Simulation summary

When N diffusion along the coincidence interface of Ru(0001) with Si-terminated 3C-SiC(111) (4:3 surface unit cells, twist angle 30°, in-plane strain in SiC of 1.4% and 1.4%) is calculated with r2SCAN meta-GGA (remark: this method missed its lab check; an idealized interface), the barrier to interstitial diffusion of N along [2-1-10] is 1.87 eV and the barrier to interstitial diffusion of N along [01-10] is 1.87 eV. When N diffusion along the Σ5 (210)[001] symmetric tilt grain boundary in bcc Mo is calculated with RPBE (remark: the same calculation in r2SCAN missed its lab check), the barrier to interstitial diffusion of N along [1-20] is 1.54 eV. When N in fcc Rh: grain-boundary diffusion, Σ9 (114)[1-10] symmetric tilt is calculated with GGA-PBEsol (remark: the same calculation in r2SCAN missed its lab check), the barrier to interstitial diffusion of N along [1-10] is 1.03 eV and the barrier to interstitial diffusion of N along [22-1] is 2.06 eV.